Simulation summary

OFR2 run on GaIr3Y2 (No. 166) finished: density of states within about 0.4 eV of the Fermi level = 0.630 states/eV per atom
r2SCAN run on CaCrO3 (No. 62), (001) slab, film thickness 5.2 Å (remark: not the ground state) finished: surface energy = 1.13 J/m2
MS-B86bl run on SiSn (No. 95), (001) slab, film thickness: 5.9 Å, termination: H finished: electron affinity = 3.13 eV
vdW-DF-cx run on MoSeTe3W (No. 187), vanadium-for-W substitution (next to 6 Te), substitution level 1/6 (remark: doubtful: the moment doesn't fit the electron count, so bands are partly filled on this k-mesh) finished: net spin moment of the cell = 0.618 μB, largest spin moment on one atom = 0.369 μB
r2SCAN run on NbO10Ta3 (No. 6) finished: density = 5.466 g/cm³, mean distance to the nearest neighbour = 1.859 Å, lattice constant a = 5.627 Å, lattice constant b = 3.564 Å, lattice constant c = 12.05 Å, β of the conventional cell = 90.02 °
PBEsol run on Pt3SeTe5 (No. 157), (10-10) slab, film thickness 12.1 Å finished: density of states within about 0.2 eV of the Fermi level = 0.437 states/eV per atom
PBEsol run on In6GaBi (P4/mmm), Hg substituting for In (next to 4 Ga and 8 In), 1 in 24 (remark: doubtful) finished: density of states within about 0.4 eV of the Fermi level = 0.423 states/eV per atom
r2SCAN run on MnBiO4 (Cmmm), (010) surface, 6.7 Å film finished: surface energy = 0.81 J/m2
r2SCAN run on trirutile-type NiO6Ta2, (001) slab, film thickness 9.0 Å finished: electron affinity = 5.32 eV
HSE06 run on Co2N2Sr (No. 140), point defect Vac_Sr^{0}, 30-atom simulation cell finished: computed gap between filled and empty levels = 0.000 eV
MS-PBEl run on YPt2Al3 (P6/mmm), Cd substituting for Al, 1 in 18 finished: density of states within about 0.4 eV of the Fermi level = 0.390 states/eV per atom
r2SCAN run on FeCo4Pt5 (Pmmm), neutral Pt vacancy (site 2 of 3), 40-atom cell finished: density of states within about 0.4 eV of the Fermi level = 0.744 states/eV per atom, spin polarisation near the Fermi level = -58.51 %, net spin moment of the cell = 53.3 μB, largest spin moment on one atom = 3.340 μB